| compound | space group | system | theory | remark | result |
|---|---|---|---|---|---|
| LaFe3O4 | Pm-3n | on the lattice of LaAg3O4 | r2SCAN | doubtful: the run may have ended in a false, metastable or unconverged electronic or spin state | density of states N(E) averaged over approximately E_F ± 0.4 eV 0.691 states/eV per atom; spin polarization P close to the Fermi level -95.96 %; largest atomic spin magnetic moment 3.498 Bohr magnetons |
| ordered Mg0.25Cd0.25Zn0.5S | R3m | +1.5% biaxial strain in the (0001) plane, other dimensions held | r2SCAN | - | directional harmonic mean hole mass ⟨1/m_h*⟩⁻¹ 0.575 m_0; E_strained − E_unstrained 4.215 meV atom⁻¹; mean in-plane normal stress in the tension-positive convention 2.176 GPa |
| SnBi2PbO6 | R3 | - | BEEF-vdW | - | theoretical lowest direct bandgap 2.138 eV |
| Nb5Cd2 | I4/mmm | - | PET-OMat-S (machine-learned potential) | - | mean atomic volume 19 A^3/atom |
| LiSc2BiO6 | R3 | R3 order with 12% unlike pairs | LDA | doubtful: it includes the strain energy of another functional's geometry | energy relative to the R3 ordering with 100% unlike pairs 60.74 meV atom⁻¹ |
| Li2PtH6 | Fm-3m | +2% uniaxial strain along [110], other dimensions held | DD-RSH-CAM | - | theoretical lowest direct bandgap 6.338 eV |
| W2Co3PtNi2 | Pmm2 | +0.75% uniaxial strain along [001] | PBEsol | - | density of states N(E) averaged over approximately E_F ± 0.2 eV 0.791 states/eV per atom; E_strained − E_unstrained 0.495 meV atom⁻¹; axial stress under uniaxial loading (tensile positive) 1.817 GPa |
| C3BrN | P21/m | at 8 GPa | PBEsol+D3(BJ) | - | theoretical energy band gap 2.6 eV |
| Ga4Al3As7 | P1 | - | SevenNet-0+D3(BJ) (machine-learned potential) | - | K_0 68 GPa |
| Pt9LiAg2 | P-3m1 | - | OFR2 | - | density of states N(E) averaged over approximately E_F ± 0.4 eV 0.791 states/eV per atom |
| Ir2PtNi | P4/mmm | - | HSE06 | - | density of states N(E) averaged over approximately E_F ± 0.2 eV 0.899 states/eV per atom; avg. Fermi velocity v_F 4.756 10⁵ m/s |
| Fe3Ag5CoNi | Pm | - | TM | doubtful: it includes the strain energy of another functional's geometry | enthalpy of formation 0.4 eV/atom |
| La12Sn3Al | P4/mmm | - | PBEsol | - | C33 72.00 GPa; C44 33.94 GPa; Poisson's ratio from the Hill-averaged bulk and shear moduli 0.264; polycrystalline longitudinal sound velocity 3.410 km s⁻¹; transverse wave speed c_T in a polycrystalline solid 1.930 km s⁻¹; Debye temperature from elastic wave velocities 205.6 K |
| Hf2TiSiO8 | P2/m | at 6 GPa | SCAN0 | - | theoretical lowest direct bandgap 4.994 eV |
| Li2SiSeO6 | R3 | - | PBE0+SOC | without LO-TO splitting | highest phonon wavenumber at q = 0 (without LO–TO splitting) 795 cm⁻¹ |
| PdAgCuO4 | Imma | -0.5% biaxial strain in the (001) plane | r2SCAN | - | density of states N(E) averaged over approximately E_F ± 0.4 eV 0.429 states/eV per atom; E_strained − E_unstrained 0.314 meV atom⁻¹; mean in-plane normal stress in the tension-positive convention -0.684 GPa |